Calculated properties

According to r2SCAN meta-GGA, orthorhombic Nb2CuSi2 (space group Immm) has a heat of formation of -0.55 eV atom⁻¹.
According to r2SCAN with the gap of HSE06, with independent particles, tetragonal CrTiTaO6 (space group P42nm) (gap: HSE06, wavelength: 285, period: 78, width: 23, height: 117) has an index of refraction of the film at 285 nm of 2.68 and an extinction coefficient k of the film at 285 nm of 0.50.